The (110) face of B2 ScCu was studied in r2SCAN+rVV10, where its work function equals 3.7 eV.
Zr6CN [#163] was studied in LDA, where its net magnetic moment μ equals 0.0 μB per atom.
The (001) surface of Mn4FeGa [C2/m] was studied in RPBE (remark: on the Mn side of (001), next to Fe and Mn), where its RPBE activation energy for N2 dissociation from the gas phase equals 0.63 eV and its final-state energy E_FS for N2 dissociation (adjacent fragments, RPBE) equals -2.21 eV.
Within r2SCAN+U, AlMoO3 [P21/m] is found to have a crystal elongation from the Wulff construction of 1.02, a flatness of the crystal's equilibrium form of 2.29, a proportion of the equilibrium particle surface occupied by the dominant facet type of 48 %, an average surface energy of the equilibrium crystal shape of 0.95 J/m² and an E_f of a 5 nm nanoparticle of -2.462 eV atom⁻¹.
Pd7Se2 [#14] was studied in r2SCAN, where its density equals 10.54 g/cm3, its decomposition energy (negative if stable) equals 17 meV/atom, its cohesive energy E_c equals 3.92 eV atom⁻¹ and its Fermi-level density of states equals 0.47 per eV per atom.
Within r2SCAN, the (011) face of NaGaCl4 (sodium tetrachlorogallate) [#19] is found to have a surface energy γ of 0.1 J/m².
Within r2SCAN, HfAu2 [I4/mmm] is found to have a density of 17.35 g/cm3, a decomposition energy (negative if stable) of -42 meV/atom, a cohesive energy E_c of 5.01 eV atom⁻¹ and a Fermi-level density of states of 0.37 per eV per atom.
Within r2SCAN+rVV10, Cd2Ga2S5 [#160] is found to have a mean atomic volume of 22 Å³ per atom.
A neutral S vacancy in KNbS2 [P63/mmc] was studied in r2SCAN, where its change in net magnetic moment per vacancy equals 0.00 μ_B.
ordered Sr0.8Ca0.2O [#87] was studied in r2SCAN, where its theoretical minimum direct band gap equals 3.95 eV.
As_i in alpha-zirconium tungstate was studied in the study of a defect (r2SCAN, against HSE06's band edges), where its defect formation energy (DFE) with E_F at the center of the band gap, under defect-favoring growth conditions equals 0.68 eV and its interstitial formation energy at mid-gap (elemental reference) equals 0.68 eV.
Within r2SCAN+U, Ba2GdMoO6 [C2/m] is found to have a density of 6.83 g/cm3 and a decomposition energy (negative if stable) of -18 meV/atom.
CdInAsS [#31] was studied in r2SCAN, where its mean atomic volume equals 27 Å³ per atom.
Within r2SCAN+rVV10, the (001) face of Y5Ir2O12 [#12] is found to have a surface energy γ of 1.3 J/m².
The (100) face of SrGa4O7 [#15] was studied in r2SCAN+rVV10 (remark: perhaps lowered by a distortion), where its surface energy γ equals 1.2 J/m².
ZrBi2 [Pnnm] was studied in r2SCAN+rVV10, where its net magnetic moment μ equals 0.0 μB per atom.